Computed values

According to r2SCAN, KLaTi2O6 [No. 38] (under biaxial strain of +1% in the (001) plane) has a lowest zone-centre optic mode frequency (negative when imaginary) of -81.65 cm⁻¹.